Calculated properties

Co1 Cu1 [C2/m, no. 12], (100) slab, slab thickness = 4.0 Å | r2SCAN | E_vac − EF: 4.78 eV
m-hafnia, neutral O vacancy (V_O) (4-fold site), 24 atoms per supercell | PBE0 (remark: doubtful) | theoretical largest Eg near the Fermi energy: 3.103 eV; vs expt.: undoped HfO2 (monoclinic, P21/c): band gap 5.7 eV
Ag4 Ir3 Pt1 [P-6m2, no. 187] | PBE | net spin moment: 0.13 μB per atom
Bi2 Cd1 Si1 [I-42d, no. 122], (110) slab, slab thickness = 9.2 Å | r2SCAN | average distance from each atom to its closest neighbor: 2.717 Å | separation of the film's two opposite outermost atomic planes: 8.111 Å | shortest interatomic contact: 2.587 Å
Bi2Sb2SeTe5 [P2/m], sheet, 2 layers | HSE06 | ionization potential (IP): 5.05 eV
Sb2 Se2 Sn1 Te2 [R3m, no. 160], two-dimensional crystal, 1L nanosheet | HSE06 | theoretical E_gap: 0.59 eV
C7 Ta5 Zr2 [P-1, no. 2], Hf at the Ta position (Hf_Ta) (site 1 of 3), on 1 of 10 sublattice sites | PBEsol | a: 3.184 Å | b: 5.528 Å | cell parameter along the c axis: 9.568 Å | mean distance between the dopant and its 6 nearest neighbours: 2.283 Å | relative change in mean atomic volume: 0.767 %
Cd2 O8 S1 Se1 [Pm, no. 6], In at the Cd position (In_Cd) (site 2 of 2), on 1 of 4 sublattice sites | PBE | a: 4.995 Å | b: 6.668 Å | cell parameter along the c axis: 5.000 Å | mean distance between the dopant and its 6 nearest neighbours: 2.288 Å | relative change in mean atomic volume: 0.663 %
Ir1 Si2 Ti1 [Pmc21, no. 26], (010) slab, slab thickness = 4.7 Å | r2SCAN+rVV10 | E_vac − EF: 4.95 eV
Ca4IBr7 [Cm] | r2SCAN | average nearest-neighbor distance around Br (CN = 3): 2.915 Å | average nearest-neighbor distance around I (CN = 3): 3.095 Å
Mo1 Ta1 [Cmmm, no. 65], Fe at the Mo position (Fe_Mo), 12.5% Fe doping | PBE | a: 3.220 Å | b: 4.642 Å | cell parameter along the c axis: 4.453 Å | mean distance between the dopant and its 8 nearest neighbours: 2.773 Å | relative change in mean atomic volume: -1.621 %
Hf1 N6 Zr5 [C2/m, no. 12] | PET-OMAD-S (machine-learned potential) | frequency of the lowest Γ-point optical mode (negative values denote imaginary frequencies): 134.7 cm-1